Simulation summary

orthorhombic chromium monoboride(001) surface, film 7.2 angstroms in thickness by GGA-PBEsol (remark: doubtful) → mean distance to the closest neighbouring atom 1.929 Å, film thickness t from the outermost nuclear positions 5.800 Å, shortest interatomic contact 1.746 Å
orthorhombic SRO (SrRuO3) (Pnma), (001)-oriented surface, film 5.5 angstroms in thickness by GGA-PBEsol → WF 4.28 eV [observed: SrRuO3 (perovskite, Pnma): work function 5.2 eV]
MgSn3O4 (P21/m), neutral O vacancy (site 1 of 4), 32-atom cell by PBE+D3(BJ) → average outward displacement of the defect's nearest neighbors -0.055 Å, maximum atomic displacement in the host lattice 0.177 Å
theta-alumina(100) surface, film 5.8 angstroms in thickness by rigid-ion Morse (force field) → γ_surf 1.70 J m-2 [observed: Al2O3 (phase not stated): mean surface energy 0.905 J/m² (face)]
rhombohedral LiHgP (lithium mercury phosphide) (R3m), neutral phosphorus monovacancy (V_P), 24-atom supercell at +3% equibiaxial strain parallel to (111), pure elements as reservoirs by PBEsol+D3(BJ) (remark: doubtful: it includes the strain energy of another functional's geometry) → formation enthalpy 1.58 eV
trigonal ScGe2SbS5 (P3m1), 2D sheet, 2 ML by rev-vdW-DF2 (remark: doubtful) → WF 6.60 eV
trigonal In4Se3S (P3m1), lead atom occupying an indium lattice site (Pb_In) (site 4 of 4), doped with 6.25% lead and biaxially strained by +1% in the (0001) plane by PBE+D3(BJ) (remark: doubtful: the moment doesn't fit the electron count, so bands are partly filled on this k-mesh) → computed highest occupied to lowest unoccupied eigenvalue gap 0.000 eV
vacancy-ordered double perovskite Rb2HfCl6 (Fm-3m) by LDA → average electronic part of the relative permittivity 2.816, polarization-averaged long-wavelength refractive index 1.678, signed birefringence (nε − nω) 0.000
tetragonal lithium fluoride (LiF) (I4/mmm), neutral interstitial hydrogen (H_i), 32-atom supercell at +0.5% (001) epitaxial strain by WC → total spin moment ms of the cell 1 μ_B, maximum local spin moment 0.237 μ_B
monoclinic AlB3N3P(010) surface (Cm), film 4.2 angstroms in thickness by vdW-DF-C09 → electron affinity (EA) 4.74 eV
In2TeSe (R3m), sheet, 2 layers by PBE+D4 (remark: doubtful) → electron affinity (EA) 4.27 eV
rhombohedral HfTiBN (R3m) by RPBE → density of states N(E) averaged over approximately EF ± 0.4 eV 0.247 states/eV per atom